{"compound": "am-SiO2 with a surface concentration of 4.1 Si-CH3 moieties per nm²", "system": "O atom (bonded to O and Si of the surface) of adsorbed atomic O, coverage 0.69 × 10¹⁴ cm⁻²", "method": "PBEsol ΔSCF on r²SCAN+rVV10 geometries", "remark": "its lab check passed, but had no case like this; one small patch, and a learned potential made the glass; at best metastable, as a reacted form is lower; a bond of the surface opens; less sure, as electrons probably drifted into a level that the hole pulls down", "O 1s core-level binding energy (CLBE, from the surface's pre-adsorption vacuum level, aligned to one measured peak) [eV]": 538.17, "O 1s relative binding energy (substrate line set to zero) [eV]": 0.86}
{"compound": "cation-codoped polar orthorhombic HfO2 containing Lu (12.5% of cation sites) and Nb (12.5% of cation sites)", "system": "σ = 0, single SQS configuration, Hf24Lu4Nb4O64", "method": "DFT-LDA", "remark": "not checked against measurements", "a-axis lattice constant [Å]": 5.187, "b [Å]": 4.982, "c-axis lattice parameter [Å]": 5.007}
{"compound": "amorphous InGaZnO4", "system": "O atom (bonded to 1 In and 3 Zn; 3.09 Å from the defect) at an O vacancy holding two H (charge +2; as one H on metal and a hydroxyl; the missing O was bonded to 2 In and 1 Zn; nearest metals In at 2.0 Å, In at 2.3 Å, Zn at 2.7 Å, Ga at 3.4 Å and Ga at 3.6 Å)", "method": "r²SCAN", "remark": "such values missed their lab check; a learned potential made the glass; the structure isn't a minimum in HSE06", "¹⁷O quadrupolar coupling constant C_Q [MHz]": -0.98, "quadrupolar asymmetry parameter ηQ": 0.43}
{"compound": "adatom of O on free-standing monolayer ZrNCl (β)", "method": "r²SCAN+rVV10", "remark": "the same atoms are lower as another defect; one charge is never the lowest in HSE06 (negative U); such values missed their lab check", "acceptor ionization energy (0/-) [eV]": 2.14, "Ec − ε(0/-) [eV]": 0.05, "ε(0/-1) vs. vacuum [eV]": -4.81}